DFT results

At the PET-OMAD-S (machine-learned potential) level, Mg2Zn2S3Se [P3m1] shows a V/N of 22 Å³ per atom.